Computed values

- Sr2TeI2 (R-3m, rhombohedral): RPA@r²SCAN energy of formation -2.08 eV per atom
- LiNbIrIn (F-43m, cubic): r2SCAN energy of formation -0.54 eV per atom
- Mn2AlSi2 (P-3m1, trigonal): HSE06 (remark: not the ground state) energy of formation 0.16 eV per atom
- MgPbAsP (I212121): r²SCAN+D3(BJ) (remark: doubtful: it includes the strain energy of another functional's geometry) energy of formation -0.22 eV per atom
- Li2CuAsS4 (I-42m, tetragonal): PBEsol energy of formation -0.62 eV per atom
- Ca2Cu2In (Immm, orthorhombic): PET-OMat-S (machine-learned potential) energy of formation -0.28 eV per atom
- In4AlP5 (Imm2, orthorhombic): r2SCAN energy of formation -0.44 eV per atom
- LiZrRhPb (F-43m, cubic): rMS-RPBEl energy of formation -0.58 eV per atom
- Ag4PbSiS6 (Cm, monoclinic): MS1 energy of formation -0.19 eV per atom
- Pd6Ge2Si (P-62m, hexagonal): HSE06 (remark: doubtful: it includes the strain energy of another functional's geometry) energy of formation -0.79 eV per atom
- Ga5As2Sb3 (I-4m2): PET-OMAD-S (machine-learned potential) energy of formation -0.18 eV per atom
- InAlO3 (Pm-3m, cubic): LDA energy of formation -2.15 eV per atom
- Na2TeBr4I2 (I4/m, tetragonal): MACE-MPA-0 (machine-learned potential) energy of formation -0.97 eV per atom
- Cs6OSe2 (P-3m1, trigonal): r²SCAN+D3(BJ) energy of formation -1.28 eV per atom
- Zr4Cu3PdAl4 (P2/m, monoclinic): r2SCAN energy of formation -0.54 eV per atom
- SrCaO4 (P2/c): BLYP+D3(BJ) energy of formation -2.37 eV per atom